DFT results

At the DFT (r2SCAN) level, Pb2TiVSe6 [Pmm2] shows a net magnetization of 0.11 μ_B/atom.